Task: estimate the r²SCAN+U+rVV10 result for Mo(OH)3·H2O in No. 1.
Answer: magnetic moment per atom 0.00 μB/atom

Task: estimate the r2SCAN result for Li5Pd6Pb3 in No. 8.
Answer: E_form -0.35 eV per atom